Calculated properties

Within r2SCAN+rVV10, Cs2OsBr2F4 (space group Fmmm) is found to have an unsigned quadrupole coupling constant (QCC) of Br of 272 MHz and a highest pure quadrupole resonance frequency of bromine of 137 MHz.